## C₁₄H₁₃BrO₄ (#2)
r2SCAN+rVV10 results
mean electron effective mass: 8.60 m_e

## C₅H₁₅NO₇P₂ (#2)
r2SCAN+rVV10 results
mean electron effective mass: 1.20 m_e

## C₇H₈Cl₃N₄ORe (#2)
r2SCAN+rVV10 results
mean electron effective mass: 12.00 m_e

## NaCuCdS2 (P3m1)
r²SCAN results
mean electron effective mass: 0.20 m_e

## K₄Ru₂OBr₁₀ (#139)
r2SCAN+rVV10 results
mean electron effective mass: 17.00 m_e

## Y3InS6 (Pnnm)
r²SCAN results
mean electron effective mass: 0.59 m_e

## Y2Pa2Se7 (Imm2)
r²SCAN results
mean electron effective mass: 2.30 m_e

## Cs₃RbAu₄ (#47)
r²SCAN results
mean electron effective mass: 0.29 m_e

## LiHF₂ (#166)
r²SCAN results
mean electron effective mass: 0.75 m_e

## K₂AgCaCl₅ (#36)
r2SCAN+rVV10 results
mean electron effective mass: 0.49 m_e

## RbAuSe₂ (#127)
r2SCAN+rVV10 results
mean electron effective mass: 0.66 m_e

## CsRbNbCl₆ (#163)
r2SCAN+rVV10 results
mean electron effective mass: 14.00 m_e

## LaCeSiCl₂ (#156)
r2SCAN+rVV10 results
mean electron effective mass: 0.43 m_e

## C₂₈H₂₄N₆ (#2)
r2SCAN+rVV10 results
mean electron effective mass: 3.70 m_e

## C₆H₆AgN₃O₅ (#2)
r2SCAN+rVV10 results
mean electron effective mass: 3.60 m_e

## Cs₂Tb₂HfTe₆ (#12)
r2SCAN+rVV10 results
mean electron effective mass: 0.57 m_e

## Ba₂CaWN₄ (#59)
r²SCAN results
mean electron effective mass: 0.81 m_e

## CuCrAsO₆ (#102)
r2SCAN+U results
mean electron effective mass: 1.20 m_e

## CrHfSnO₆ (#163)
r2SCAN+U results
mean electron effective mass: 1.60 m_e

## Ba₃Te₂O₉ (#167)
r²SCAN results
mean electron effective mass: 0.48 m_e

## Li₃V₅O₈ (#12)
r2SCAN+U results
mean electron effective mass: 0.76 m_e

## Sr₂CrNpO₆ (#87)
r2SCAN+U results
mean electron effective mass: 14.00 m_e

## Cs6H5Br (C2/m)
r2SCAN+rVV10 results
mean electron effective mass: 0.90 m_e

## KInCl₂F₂ (#123)
r²SCAN results
mean electron effective mass: 0.42 m_e

## Ca₂SnS₄ (#65)
r2SCAN+rVV10 results
mean electron effective mass: 0.33 m_e

## Rb2AgNbO4 (I-4)
r²SCAN results
mean electron effective mass: 0.71 m_e

## Rb₂Cd₂PoO₆ (#12)
r²SCAN results
mean electron effective mass: 0.51 m_e

## C₄H₄N₄Cl₂ (#14)
r2SCAN+rVV10 results
mean electron effective mass: 2.90 m_e

## InTaO4 (I41md)
r²SCAN results
mean electron effective mass: 0.81 m_e

## ClO₂F (#9)
r2SCAN+rVV10 results
mean electron effective mass: 5.60 m_e

## Ba₃YGa₂O₈ (#12)
r²SCAN results
mean electron effective mass: 3.40 m_e

## YSCl (#59)
r2SCAN+rVV10 results
mean electron effective mass: 0.97 m_e